Computed values

Hf3Sn (Cmcm), (110) facet by DFT-r2SCAN => work function 4.05 eV
Zr3P (P4_2/n), (510) facet by DFT-r2SCAN => work function 3.40 eV
TiWB (Cmcm), (101) facet by DFT-r2SCAN => work function 4.66 eV
In3Se2 (R-3m), (0001) facet by r2SCAN+rVV10 => work function 4.16 eV
Ti4NbC4 (C2/m), (001) facet by DFT-r2SCAN => work function 3.14 eV
VMo4Si3 (I4/mcm), (210) facet by DFT-r2SCAN => work function 4.46 eV
La3Mg7Tl4 (C2/m), (112) facet by DFT-r2SCAN => work function 3.62 eV
Sc6Te2S (P2_1/c), (011) facet by DFT-r2SCAN => work function 3.42 eV
Ni3PdSi4 (P21/m), (011) surface, no spin by DFT-r2SCAN => work function 4.71 eV
BaMg10Ag2 (Fmmm), (110) surface by DFT-r2SCAN => work function 3.35 eV
YbTl3 (Pm-3m), (211) facet by DFT-r2SCAN => work function 3.56 eV
Co4Zn (I4/m), (110) facet by DFT-r2SCAN => work function 4.40 eV
Nd3InC (Pm-3m), (110) surface by DFT-r2SCAN => work function 2.22 eV
Y2InSn3 (Cmmm), (131) facet by DFT-r2SCAN => work function 3.83 eV
Fe5B2 (C2/c), (20-1) surface by DFT-r2SCAN => work function 4.72 eV
HfTi2C (Cmmm), (150) facet by DFT-r2SCAN => work function 3.85 eV
EuRhIn2 (Cmcm), (112) facet by DFT-r2SCAN => work function 3.74 eV
YAl (Pm-3m), (210) surface by DFT-r2SCAN => work function 3.44 eV
perovskite CaNbO3, (100) facet by DFT-r2SCAN => work function 2.91 eV
Mg2Pd2Ga (Immm), (112) facet by DFT-r2SCAN => work function 4.16 eV
UIr2Ge2 (P4/nmm), (113) facet by DFT-r2SCAN => work function 4.07 eV
Zr8C3O2 (C2/m), (310) surface by DFT-r2SCAN => work function 3.09 eV
AcMg2Cu (Cmcm), (041) facet by DFT-r2SCAN => work function 2.97 eV
Co7Al3 (C2/m), (510) surface by DFT-r2SCAN => work function 4.90 eV